First-principles data

compound; symmetry; functional; remark; calculated band gap [eV]
CaTiAs₂; R3̄m; DFT-HSE06; -; 0.00
KFe2Br8; C2/m; DFT-HSE06; -; 1.42
KTaF₆; Fm3̄m; DFT-HSE06; -; 8.79
La₂Cd₂SbPO₂; P4mm; DFT-HSE06; -; 1.40
Y₄GaGeTe₂; P2/m; r2SCAN+rVV10; -; 0.00
LiLaP₄O₁₂; C2/c; DFT-HSE06; -; 8.13
TiGeSe₃; P1̄; r2SCAN+rVV10; -; 0.27
YMnS₃; Pnma; DFT-HSE06; -; 0.41
CaMgCo2Ge2; P-3m1; DFT-r2SCAN; -; 0.00
Gd(SH)S; P2₁/m; DFT-HSE06; -; 3.09
Na(NO₃)₂(O₂); P1̄; r2SCAN+rVV10; -; 0.47
Sr₂InSnN; P2₁/m; r2SCAN+rVV10; -; 0.00
Sr₃ZnCoO₆; C2/c; DFT-HSE06; -; 2.87
K₂NaCdCl₅; Cmc2₁; DFT-HSE06; -; 5.09
Dy₂O₂(SO₄); C2/c; GW (G₀W₀@r2SCAN); 4f levels left out; 8.19
C₂₂H₁₉NOSe; P1; DFT-HSE06; -; 3.05
Li₂CrZrS₄; P2/m; DFT-HSE06; -; 0.00
La₂ScIr₄Ge₃; P4̄m2; DFT-r2SCAN; -; 0.00
Sr₂AlTiS₅; Cmc2₁; DFT-HSE06; -; 2.40
SiHTe; C2/m; DFT-HSE06; -; 2.54
Cs₃Sc₂USe₆; C2/m; DFT-HSE06; -; 0.97
Ba₂MoO₃F₄; Cc; DFT-HSE06; -; 4.70
C₆H₁₇Ag₂N₃O₅S₂; P2₁; DFT-HSE06; -; 3.37
MnPaSe₃; Cmcm; DFT-HSE06; -; 1.05
CsMo(AsO₄)₂; P1̄; DFT-HSE06; -; 1.80
PdSbO₄; P2/c; DFT-HSE06; -; 1.28
KCuHfSe2S; Cmcm; DFT-HSE06; -; 1.33
BrCl; Cmcm; DFT-HSE06; -; 2.95
MgAg₃Sn₂; Cmcm; DFT-r2SCAN; -; 0.00
La₈Rh₂C; C2/m; DFT-r2SCAN; -; 0.00
Cu2(dobdc) (C₈H₂Cu₂O₆); -; r2SCAN+rVV10; -; 1.00
Cs₃Dy₂US₆; C2/m; r2SCAN+rVV10; 4f levels left out; 0.00